| Crystal | Symmetry | Case | Theory | Mean outward shift of the defect site's first shell of neighbours [Å] | Largest shift of a host atom [Å] |
|---|---|---|---|---|---|
| ZrTaC2 | P4/mmm | neutral Zr vacancy defect, 32-atom supercell | PBE | 0.028 | 0.050 |